Ba2AgAuZn (P21/m), 197Au Mössbauer spectrum by r2SCAN => Mössbauer quadrupole splitting of gold 2.75 mm/s, Au-site V_zz 24.7 ×10²¹ V/m², asymmetry parameter of the electric field gradient at Au 0.56
Hf2Rh5Au (Pbam), 197Au Mössbauer spectrum by r2SCAN => Mössbauer quadrupole splitting of gold -0.84 mm/s, Au-site V_zz -7.94 ×10²¹ V/m², asymmetry parameter of the electric field gradient at Au 0.03
rhombohedral SrPdAu₂ (R-3m), 197Au Mössbauer spectroscopy by r2SCAN => Mössbauer quadrupole splitting of gold -2.76 mm/s, Au-site V_zz -23.9 ×10²¹ V/m², asymmetry parameter of the electric field gradient at Au 0.74
Na4Rh3IrS8 (R-3m), 193Ir Mössbauer spectrum by r2SCAN => Mössbauer quadrupole splitting of iridium 1.48 mm/s, Ir-site V_zz 9.57 ×10²¹ V/m², asymmetry parameter of the electric field gradient at Ir 0.00
Ca11Au4In9 (Cmmm), 197Au Mössbauer spectrum by r2SCAN => Mössbauer quadrupole splitting of gold 3.87 mm/s, Au-site V_zz 35.2 ×10²¹ V/m², asymmetry parameter of the electric field gradient at Au 0.48
Sr2IrGe2 (C2/m), 193Ir Mössbauer spectrum by r2SCAN => Mössbauer quadrupole splitting of iridium 2.56 mm/s, Ir-site V_zz 16.6 ×10²¹ V/m², asymmetry parameter of the electric field gradient at Ir 0.07
Ca4Ag2Au (R-3m), 197Au Mössbauer spectrum by r2SCAN => Mössbauer quadrupole splitting of gold -0.05 mm/s, Au-site V_zz -0.52 ×10²¹ V/m², asymmetry parameter of the electric field gradient at Au 0.00
monoclinic ZrAuZn₃ (P2₁/m), 197Au Mössbauer spectroscopy by r2SCAN => Mössbauer quadrupole splitting of gold 0.78 mm/s, Au-site V_zz 7.32 ×10²¹ V/m², asymmetry parameter of the electric field gradient at Au 0.16
orthorhombic SrLaAuSe₃ (Pnma), 197Au Mössbauer spectroscopy by r2SCAN+rVV10 => Mössbauer quadrupole splitting of gold -1.07 mm/s, Au-site V_zz -9.11 ×10²¹ V/m², asymmetry parameter of the electric field gradient at Au 0.84
hexagonal Hf₃Ir₂AuAl₃ (P-62m), 197Au Mössbauer spectroscopy by r2SCAN => Mössbauer quadrupole splitting of gold 3.03 mm/s, Au-site V_zz 28.6 ×10²¹ V/m², asymmetry parameter of the electric field gradient at Au 0.00
orthorhombic Pt₃Cu₂Au (Fddd), 197Au Mössbauer spectroscopy by r2SCAN => Mössbauer quadrupole splitting of gold 0.94 mm/s, Au-site V_zz 7.83 ×10²¹ V/m², asymmetry parameter of the electric field gradient at Au 0.93
monoclinic PdAu (C2/m), 197Au Mössbauer spectroscopy by r2SCAN => Mössbauer quadrupole splitting of gold -0.11 mm/s, Au-site V_zz -0.92 ×10²¹ V/m², asymmetry parameter of the electric field gradient at Au 0.82
NiAuZn (I4mm), 197Au Mössbauer spectrum by r2SCAN => Mössbauer quadrupole splitting of gold 0.62 mm/s, Au-site V_zz 5.87 ×10²¹ V/m², asymmetry parameter of the electric field gradient at Au 0.00
hexagonal Zr₃RhPdAuZn₃ (P-6), 197Au Mössbauer spectroscopy by r2SCAN => Mössbauer quadrupole splitting of gold 1.98 mm/s, Au-site V_zz 18.7 ×10²¹ V/m², asymmetry parameter of the electric field gradient at Au 0.00
Ti4RhIr2 (R-3m), 193Ir Mössbauer spectrum by r2SCAN => Mössbauer quadrupole splitting of iridium 0.42 mm/s, Ir-site V_zz 2.70 ×10²¹ V/m², asymmetry parameter of the electric field gradient at Ir 0.00
triclinic C₁₂H₁₈ClIrO (P-1), 193Ir Mössbauer spectroscopy by r2SCAN+rVV10 => Mössbauer quadrupole splitting of iridium 4.68 mm/s, Ir-site V_zz 28.8 ×10²¹ V/m², asymmetry parameter of the electric field gradient at Ir 0.58
hexagonal LaAu₂In (P6₃/mmc), 197Au Mössbauer spectroscopy by r2SCAN => Mössbauer quadrupole splitting of gold 0.11 mm/s, Au-site V_zz 1.05 ×10²¹ V/m², asymmetry parameter of the electric field gradient at Au 0.00
tetragonal Sc₅Ni₄Ir (P4/mmm), 193Ir Mössbauer spectroscopy by r2SCAN => Mössbauer quadrupole splitting of iridium 0.80 mm/s, Ir-site V_zz 5.19 ×10²¹ V/m², asymmetry parameter of the electric field gradient at Ir 0.00
orthorhombic SrIr₂Al₅ (Immm), 193Ir Mössbauer spectroscopy by r2SCAN => Mössbauer quadrupole splitting of iridium 0.66 mm/s, Ir-site V_zz 4.03 ×10²¹ V/m², asymmetry parameter of the electric field gradient at Ir 0.66
hexagonal CeIrAlH₂ (P6₃/mmc), 193Ir Mössbauer spectroscopy by r2SCAN => Mössbauer quadrupole splitting of iridium -0.90 mm/s, Ir-site V_zz -5.79 ×10²¹ V/m², asymmetry parameter of the electric field gradient at Ir 0.20
orthorhombic PdAu₂Ga₆ (Immm), 197Au Mössbauer spectroscopy by r2SCAN => Mössbauer quadrupole splitting of gold 0.12 mm/s, Au-site V_zz 1.04 ×10²¹ V/m², asymmetry parameter of the electric field gradient at Au 0.75
YMg2Au2Zn2 (R-3m), 197Au Mössbauer spectrum by r2SCAN => Mössbauer quadrupole splitting of gold 2.18 mm/s, Au-site V_zz 20.6 ×10²¹ V/m², asymmetry parameter of the electric field gradient at Au 0.00
monoclinic AuTeSe₄ (C2/m), 197Au Mössbauer spectroscopy by r2SCAN+rVV10 => Mössbauer quadrupole splitting of gold 3.58 mm/s, Au-site V_zz 33.7 ×10²¹ V/m², asymmetry parameter of the electric field gradient at Au 0.13
orthorhombic Y₃MgRuIr₂Zn₂ (Amm2), 193Ir Mössbauer spectroscopy by r2SCAN => Mössbauer quadrupole splitting of iridium 2.70 mm/s, Ir-site V_zz 16.8 ×10²¹ V/m², asymmetry parameter of the electric field gradient at Ir 0.51